Simulation summary

Formula; System; Theory; Remark; Log10 of the zero-point-corrected reverse rate per second (at 125 °C); Log10 of the zero-point-corrected reverse rate per second (at 400 °C)
an O vacancy near the interface of amorphous HfO2 on amorphous SiO2; 1.2 Å into the amorphous HfO2 from interface 1, total charge +2, reaction: H in the O vacancy + H on a nearby anion → the vacancy + H2; HSE06 + transition-state theory with a kT/h prefactor; "one path at one site in one model; an end point may not be fully relaxed; may include a change elsewhere in the stack; not checked against measurements"; 2.2; 6.8